{"compound": "Ba5Ge3", "space_group": "P4/ncc", "method": "r²SCAN", "shear modulus of elasticity [GPa]": 14.7, "modulus of elasticity in tension [GPa]": 37.0, "Poisson coefficient": 0.26, "crystal density [g/cc]": 4.91, "K [GPa]": 25.4, "universal anisotropy": 0.17}
{"compound": "Sr2Al2GeO7", "space_group": "P21", "method": "r²SCAN", "shear modulus of elasticity [GPa]": 51.8, "modulus of elasticity in tension [GPa]": 132, "Poisson coefficient": 0.28, "crystal density [g/cc]": 4.10, "K [GPa]": 99.0, "universal anisotropy": 0.19}
{"compound": "CaAuScSe3", "space_group": "P21/m, #11", "method": "r²SCAN", "shear modulus of elasticity [GPa]": 23.7, "modulus of elasticity in tension [GPa]": 62.3, "Poisson coefficient": 0.31, "crystal density [g/cc]": 6.30, "K [GPa]": 54.9, "universal anisotropy": 1.5}
{"compound": "Mg2MnBr6", "space_group": "P-31m, #162", "method": "r2SCAN+U+rVV10", "shear modulus of elasticity [GPa]": 12.1, "modulus of elasticity in tension [GPa]": 30.7, "Poisson coefficient": 0.26, "crystal density [g/cc]": 4.04, "K [GPa]": 18.9, "universal anisotropy": 2.8}